## Al3Pb2 (Immm, orthorhombic)
DFT-PBEsol results
ρ_calc: 7.302 g/cm3
average distance from each atom to its closest neighbor: 2.891 Å
unit cell dimension a: 3.301 Å
lattice parameter b: 3.775 Å
unit-cell parameter c: 18.08 Å
⟨d_NN⟩ (Pb site, 12-fold coordination): 3.385 Å

## WTaS3Te (P3m1, trigonal)
PBE+D3(BJ) results
ρ_calc: 8.501 g/cm3
average distance from each atom to its closest neighbor: 2.502 Å
unit cell dimension a: 3.225 Å
unit-cell parameter c: 12.76 Å
⟨d_NN⟩ (W site, 6-fold coordination): 2.423 Å

## hafnium silicate (I41md, tetragonal)
DFT-PBEsol results
ρ_calc: 7.395 g/cm3
average distance from each atom to its closest neighbor: 1.808 Å
unit cell dimension a: 6.381 Å
unit-cell parameter c: 5.968 Å
⟨d_NN⟩ (Si site, 6-fold coordination): 1.843 Å
lab value: HfSiO4 (zircon type (hafnon), I41/amd): density 6.97 g/cm³ (synthetic)

## IrCo3 (Pmm2, orthorhombic)
DFT-PBEsol results
ρ_calc: 13.35 g/cm3
average distance from each atom to its closest neighbor: 2.496 Å
unit cell dimension a: 2.575 Å
lattice parameter b: 4.069 Å
unit-cell parameter c: 4.381 Å
⟨d_NN⟩ (Co site, 12-fold coordination): 2.530 Å

## InPO3 (R3m, rhombohedral)
rev-vdW-DF2 results
ρ_calc: 5.399 g/cm3
average distance from each atom to its closest neighbor: 1.685 Å
unit cell dimension a: 5.511 Å
unit-cell parameter c: 6.799 Å
⟨d_NN⟩ (In site, 3-fold coordination): 2.255 Å

## SnPbAs2 (R3m, rhombohedral)
PBE+D3(BJ) results
ρ_calc: 5.880 g/cm3
average distance from each atom to its closest neighbor: 2.664 Å
unit cell dimension a: 4.167 Å
unit-cell parameter c: 26.81 Å
⟨d_NN⟩ (Sn site, 4-fold coordination): 2.661 Å

## MnAg2GeTe4 (I-42m, tetragonal)
DFT-PBEsol results
remark: not the ground state
ρ_calc: 7.219 g/cm3
average distance from each atom to its closest neighbor: 2.803 Å
unit cell dimension a: 7.790 Å
unit-cell parameter c: 6.473 Å
⟨d_NN⟩ (Mn site, 4-fold coordination): 2.672 Å

## zinc telluride (F-43m, cubic)
DFT-PBEsol results
ρ_calc: 5.726 g/cm3
average distance from each atom to its closest neighbor: 2.629 Å
unit cell dimension a: 6.072 Å
⟨d_NN⟩ (Te site, 4-fold coordination): 2.629 Å
lab value: density 5.636 g/cm³ (cubic, single crystal, 298 K), a = 6.09 Å (zincblende, 300 K)

## L10 FePd
DFT-PBE results
ρ_calc: 9.742 g/cm3
average distance from each atom to its closest neighbor: 2.687 Å
unit cell dimension a: 2.709 Å
unit-cell parameter c: 3.769 Å
⟨d_NN⟩ (Pd site, 12-fold coordination): 2.694 Å
lab value: a = 2.73, c = 3.73 Å (L1_0, small primitive tetragonal cell)

## YCrGe3 (P63/mmc), spins alternating (0001) planes
DFT-PBEsol results
ρ_calc: 6.846 g/cm3
average distance from each atom to its closest neighbor: 2.557 Å

## HfMnO2Br2 (Cmm2, orthorhombic)
rev-vdW-DF2 results
ρ_calc: 5.801 g/cm3
average distance from each atom to its closest neighbor: 2.256 Å
unit cell dimension a: 7.142 Å
lattice parameter b: 7.932 Å
unit-cell parameter c: 8.594 Å
⟨d_NN⟩ (Hf site, 4-fold coordination): 2.053 Å

## B2 nitinol (Pm-3m, cubic), at 7.5 GPa
DFT-PBEsol results
ρ_calc: 7.042 g/cm3
average distance from each atom to its closest neighbor: 2.537 Å
minimum pair distance r_min around Ni sites: 2.537 Å
lab value: TiNi (austenite, Pm-3m) at ambient pressure: density 6.45 g/cm³ (typical value for wire)

## TaNb (Cmmm, orthorhombic)
DFT-PBE results
ρ_calc: 12.49 g/cm3
average distance from each atom to its closest neighbor: 2.868 Å
unit cell dimension a: 3.312 Å
lattice parameter b: 4.692 Å
unit-cell parameter c: 4.684 Å
⟨d_NN⟩ (Ta site, 8-fold coordination): 2.870 Å

## Ti2LiO4 spinel, -1.5% biaxial strain in the (001) plane
DFT-PBEsol results
ρ_calc: 3.850 g/cm3
average distance from each atom to its closest neighbor: 1.974 Å
smallest first-neighbour distance of lithium: 1.970 Å
maximum distance from Li to its first-shell neighbors: 1.970 Å
lattice strain perpendicular to the (001) planes: 1.515 %

## strontium hafnium selenide (P4mm, tetragonal)
DFT-PBEsol results
ρ_calc: 5.975 g/cm3
average distance from each atom to its closest neighbor: 2.671 Å
unit cell dimension a: 5.149 Å
unit-cell parameter c: 5.274 Å
⟨d_NN⟩ (Se site, 2-fold coordination): 2.609 Å

## HgZnSTe (R3m, rhombohedral)
DFT-PBEsol results
ρ_calc: 6.647 g/cm3
average distance from each atom to its closest neighbor: 2.450 Å
unit cell dimension a: 4.235 Å
unit-cell parameter c: 20.54 Å
⟨d_NN⟩ (Zn site, 4-fold coordination): 2.533 Å

## La2YScO6 (P3m1)
DFT-PBEsol results
ρ_calc: 6.032 g/cm3
average distance from each atom to its closest neighbor: 2.271 Å
unit cell dimension a: 3.747 Å
unit-cell parameter c: 11.49 Å
⟨d_NN⟩ (Sc site, 4-fold coordination): 2.153 Å

## AgIn3 (P-6m2)
DFT-PBE results
ρ_calc: 7.643 g/cm3
average distance from each atom to its closest neighbor: 3.089 Å
unit cell dimension a: 3.334 Å
unit-cell parameter c: 10.21 Å
⟨d_NN⟩ (In site, 12-fold coordination): 3.299 Å

## MoTaS2Se2 (P3m1, trigonal)
PBE+D3(BJ) results
ρ_calc: 7.178 g/cm3
average distance from each atom to its closest neighbor: 2.477 Å
unit cell dimension a: 3.290 Å
unit-cell parameter c: 12.32 Å
⟨d_NN⟩ (Ta site, 6-fold coordination): 2.516 Å

## 4H-tin disulfide (P63mc, hexagonal)
PBE+D3(BJ) results
ρ_calc: 4.481 g/cm3
average distance from each atom to its closest neighbor: 2.582 Å
unit cell dimension a: 3.667 Å
unit-cell parameter c: 11.64 Å
minimum pair distance r_min around Sn sites: 2.581 Å
lab value: a = 3.65, c = 11.8 Å (berndtite-4H); SnS2 (P-3m1): density 4.49 g/cm³

## K2TaBiO6 (P4/mmm)
DFT-r2SCAN results
ρ_calc: 6.868 g/cm3
average distance from each atom to its closest neighbor: 2.182 Å
unit cell dimension a: 4.085 Å
unit-cell parameter c: 8.176 Å
⟨d_NN⟩ (Bi site, 6-fold coordination): 2.070 Å

## Pd4GeSi (P-6m2, hexagonal)
DFT-PBE results
ρ_calc: 9.791 g/cm3
average distance from each atom to its closest neighbor: 2.572 Å
unit cell dimension a: 4.255 Å
unit-cell parameter c: 5.694 Å
average Pd-site bond length (first coordination sphere): 2.795 Å

## SnAg2Pd (Fm-3m, cubic)
DFT-PBEsol results
ρ_calc: 10.56 g/cm3
average distance from each atom to its closest neighbor: 2.823 Å
unit cell dimension a: 6.520 Å
⟨d_NN⟩ (Ag site, 8-fold coordination): 2.823 Å

## TaLaBa2O6 (R-3, rhombohedral)
DFT-PBEsol results
ρ_calc: 7.168 g/cm3
average distance from each atom to its closest neighbor: 2.181 Å
unit cell dimension a: 6.136 Å
unit-cell parameter c: 14.72 Å
⟨d_NN⟩ (La site, 6-fold coordination): 2.369 Å